Calculated properties

compound, system, theory, remark, result
H-covered Si(110) with one adatom bound to each topmost Si, "etch step (*Si)SiF3 + HF(g) → *SiH + SiF4(g) (HF breaking the last Si-Si back bond; once the site has reacted with 2 HF), supercell cross-section 1.25 nm²", HSE06-D3(BJ)//r2SCAN+rVV10 with a ωB97M-V cluster correction, r2SCAN+rVV10 missed its lab check on barriers; may include the relief of strain in an etched pit, reverse barrier (from the adsorbed products) 4.43 eV
Si DB (SiO2≡Si•) near the SiO2/strained Si0.75Ge0.25(110) interface (Si0.75Ge0.25 lattice-matched to Si), "1.4 Å into the amorphous SiO2 from interface 1, total charge -1, reaction: Si-H + H in a bond of the channel → bare Si + H2", r²SCAN, one path at one site in one model; the bonds that change differ from those named; the products have a lower arrangement; the same calculation in HSE06 missed its lab check, reverse barrier 0.63 eV; reaction energy (final less initial state) 1.45 eV
an N dangling bond (backed by three Ga) near the interface of Si3N4 on the polar faces of GaN, "0.9 Å into the GaN from interface 2, the N face, (000-1), of GaN against Si3N4, total charge 0, reaction: N• + H2 → N-H + H", LC-ωPBE, "one path at one site in one model; the released atom ends up bonded, not free; an end point may not be fully relaxed; more than one step, with one saddle converged; the path dips below its end; not checked against measurements", reverse barrier 0.96 eV
"unsaturated Si bond on an Si atom bonded to one Ge, one O and one Si near the interface of HfO2/SiO2 on Si0.75Ge0.25(001) with the in-plane lattice constant of Si", "0.6 Å into the Si0.75Ge0.25 from interface 1, the upper (001) face of Si0.75Ge0.25 against SiO2, total charge 0, reaction: Si• + HF → Si-F + H", r2SCAN+rVV10, "one path at one site in one model; the released atom ends up bonded, not free; not checked against measurements", reverse barrier 1.83 eV